According to r2SCAN, a $\mathrm{Ar_{i}}$ center in orthorhombic ZrSi$_2$ (Cmcm, no. 63) (alternative low-energy site, Ar kicks out a host Si atom and occupies its site, coordinated by 2 Zr and 7 Si, 0.66 Å from the nearest ideal Si position, with host Si displaced off-lattice) has a shortest Ar-Zr distance of 2.47 Å and a shortest Ar-Si distance of 2.65 Å.